Computed values

When CuHgO₆Ta₂ in R32 is calculated with DFT (PBEsol), the average volume per atom is 11.8 Å³ per atom.

We ran SevenNet-0 (machine-learned potential) on ZnSnN2 in R3m (+1.5% biaxial strain in the (11-20) plane) and found that its elastic strain energy is 4.759 meV atom⁻¹ and its average of the two in-plane principal stresses (tension taken as positive) is 3.549 GPa.

When Al₂Sc in Fd3̄m (on the lattice of DyAl2) is calculated with CHGNet 0.3.0 (machine-learned potential), the longitudinal sound velocity vl (polycrystalline) is 4.323 km/s, the S-wave velocity of the polycrystalline material is 1.123 km/s and the elastic Debye temperature θD is 139.9 K.

When LaBiAl2O6 in R32 is calculated with DFT-LDA, the frequency of the lowest Γ-point optical mode (negative values denote imaginary frequencies) is -78.66 cm⁻¹, the average high-frequency dielectric constant is 5.886, the directionally averaged long-wavelength refractive index is 2.426 and the birefringence n∥ − n⊥ relative to the optic axis is 0.033.